Simulation summary

Crystal & Symmetry & Method & Double refraction at 248 nm calculated from HSE06 hybrid-functional bands & n(248 nm, HSE06) \\
\hline
cesium lanthanum copper selenide (CsLa2CuSe4) & Cmcm & hybrid DFT (HSE06) & 0.379 & 2.43 \\